Simulation summary

monoclinic ClF3H2Na6 (space group Cm) by r2SCAN → ΔH_mix relative to Na3HF2 (P-3m1) and Na3HCl2 (P-3m1) 41.19 meV atom⁻¹